Calculated properties

According to rVV10, SnCdSeTe [R3m, no. 160] has a density of states within about 0.2 eV of the Fermi energy of 0.124 states/eV per atom.
According to PET-OMAD-S (machine-learned potential), CsRb3Zn2Sn2 [Pm, no. 6] (remark: without LO-TO splitting) has a highest-frequency Γ mode without LO–TO splitting of 235 cm^-1.
According to PET-OMat-S (machine-learned potential), La2Pt3Ag3 [Amm2, no. 38] (+1.2% biaxial strain in the (001) plane) has a strain energy of 2.566 meV per atom and an average in-plane normal stress (+ tensile, − compressive) of 1.500 GPa.
At the PET-MAD-S 1.6 (machine-learned potential) level, Ti2C [P-3m1, no. 164] shows an elastic tensor component C11 of 315.3 GPa, an elastic tensor component C12 of 88.86 GPa, an elastic tensor component C13 of 50.32 GPa, an elastic tensor component C33 of 284.2 GPa and an elastic tensor component C44 of -23.82 GPa.
According to SevenNet-0 (machine-learned potential), CrFe2Ni5 [I4/mmm, no. 139] (-3% biaxial strain in the (001) plane) has a strain energy of 11.46 meV per atom and an average in-plane normal stress (+ tensile, − compressive) of -6.055 GPa.
At the rMS-RPBEl level, YBi [Pm-3m, no. 221] shows a volume per atom of 29.4 Å³/atom.
According to BEEF-vdW, NbMoAgAl5 [Pmm2, no. 25] has a density of states within about 0.2 eV of the Fermi energy of 0.358 states/eV per atom.
At the PET-OMAD-S (machine-learned potential) level, HfZr5GaSb2 [Amm2, no. 38] (-2% biaxial strain in the (001) plane) shows a volume per atom of 20.8 Å³/atom.
According to r²SCAN, HgPbF6 [R-3, no. 148] has a volume per atom of 15.9 Å³/atom.
At the PET-MAD-S 1.6 (machine-learned potential) level, Al7P2Bi3Sb2 [Cm, no. 8] shows a heat of formation of -0.22 eV atom⁻¹.
According to r²SCAN, NiAg3InBi [P3m1, no. 156] has a volume per atom of 19.4 Å³/atom.
According to PBEsol, BaFeSeO6 [P312, no. 149] (on the lattice of BaFeTeO6) has a Hill shear modulus of 43.43 GPa, a Young's modulus (Voigt–Reuss–Hill average) of 109.6 GPa, an elastic tensor component C11 of 187.9 GPa, an elastic tensor component C12 of 64.04 GPa, an elastic tensor component C13 of 30.93 GPa and an elastic tensor component C33 of 103.6 GPa.
At the PBEsol level, Fe2PtPd [Pmmm] (remark: without LO-TO splitting) shows a highest-frequency Γ mode without LO–TO splitting of 244 cm^-1.
According to r²SCAN, Rb2VSeCl5 [I4mm, no. 107] has a volume per atom of 27.5 Å³/atom.
At the SevenNet-l3i5 (machine-learned potential) level, Zr4Ir4FeCoNi2Al4 [I-42m, no. 121] (+3% biaxial strain in the (001) plane) shows a strain energy of 1.570 meV per atom and an average in-plane normal stress (+ tensile, − compressive) of 0.128 GPa.
At the GFN1-xTB (tight binding) level, Sn2Si11C [Imm2, no. 44] shows a density of states within about 0.4 eV of the Fermi energy of 0.132 states/eV per atom.